vdW-DF2 gives rutile iridium dioxide an enthalpy of formation of -1.10 eV atom⁻¹. In experiments on it, the formation enthalpy is -242.7 kJ/mol (298.15 K).
DFT-PBEsol gives beryllium sulphate (space group I4̄, No. 82) an enthalpy of formation of -1.92 eV atom⁻¹. Measurements on it find a formation enthalpy of -288.05 kcal/mol (α, 298 K).
MS2 predicts that monticellite (CaMgSiO4) (space group Pnma) has an enthalpy of formation of -3.04 eV atom⁻¹. Experimentally, it has a formation enthalpy of -2253.1 kJ/mol (monticellite, 298 K).
r2SCAN-L gives Hg3AsS4Br (space group P63mc) an enthalpy of formation of -0.26 eV atom⁻¹.